[hybrid DFT (HSE06)] ZrNbTaAu2 in Cmcm: mean atomic volume = 18.4 Å³/atom
[MACE-MPA-0 (machine-learned potential)] Pt4Cu in I4/m: mean atomic volume = 15.0 Å³/atom
[r2SCAN-L] rhombohedral ordered Mo1.5W1.5Si in R32: mean atomic volume = 14.9 Å³/atom
[r2SCAN+D3(BJ)-ATM] hexagonal LuCuIn in P-62m: mean atomic volume = 19.6 Å³/atom
[PET-MAD-S 1.6 (machine-learned potential)] tetragonal ordered Hf0.4Zr0.6N in I4/mmm: mean atomic volume = 12.0 Å³/atom
[DFT (PBEsol)] BaPbAl4S8 in P422: mean atomic volume = 23.5 Å³/atom
[DFT (PBEsol)] monoclinic K2HSBr in P21/m: mean atomic volume = 27.5 Å³/atom
[DFT (r2SCAN)] monoclinic LaBS3 in P21/m: mean atomic volume = 22.0 Å³/atom
[DFT (PBEsol)] monoclinic Cd4HgTe2Se3 in Cm: mean atomic volume = 30.7 Å³/atom
[DFT (r2SCAN)] CuIn6Bi in P4/mmm: mean atomic volume = 25.0 Å³/atom
[DFT (r2SCAN)] tetragonal LaPtGa2Al4 in P4/mmm: mean atomic volume = 18.9 Å³/atom
[DFT (r2SCAN)] orthorhombic ordered AlP0.5As0.5 in Pmn21: mean atomic volume = 21.6 Å³/atom
[r2SCAN+SOC] tetragonal Y5AgIn4 in P4/mmm: mean atomic volume = 25.9 Å³/atom
[r2SCAN+D3(BJ)] monoclinic HfZrTi2S4Se4 in C2/m: mean atomic volume = 22.2 Å³/atom
[r2SCAN+rVV10] rhombohedral Ni2AuSn4 in R-3m: mean atomic volume = 19.4 Å³/atom
[DFT (PBEsol)] monoclinic Co2Pd4NiPt in Pm: mean atomic volume = 13.3 Å³/atom